At the r2SCAN level, Mg4Rh2SnGe [P-6m2] shows a mean atomic volume of 18 Å^3/atom. At the EAM (force field) level, the AgAu4Pt (010) surface [No. 36] (22.1 Å film) (remark: doubtful: the cells may differ in a second way, such as a distortion that only some of them made, so their differences needn't come from the stated change) shows an E_surf of 1.2 J m⁻². According to vdW-DF2, the (001) surface of CoNiSi2 [P21] (8.8 Å film) has a DOS near EF (about ±0.2 eV) of 0.494 states/eV per atom. According to r²SCAN-L, a neutral Ti vacancy defect (VTi) (8-fold site) in Ti5P3 [No. 193] (32-atom cell, P-rich) (remark: doubtful: it includes the strain energy of another functional's geometry) has a formation enthalpy of -0.5 eV.